Calculated properties

interstitial hydrogen near the interface between GeO2 and Ge(111), host a-GeO2, depth from interface 1: 2.2 Å, bonded neighbors: 1 O at q = +1, 1 O at q = -1; DFT-HSE06 (remark: one site in one model; shallow levels aren't counted; includes a wider rearrangement of the stack; the H stays a proton, with its electrons on the stack's own atoms); preferred charge state for a Fermi level at the Ge valence-band edge: 1 e; defect charge state with the Fermi level at the Ge conduction band edge: -1 e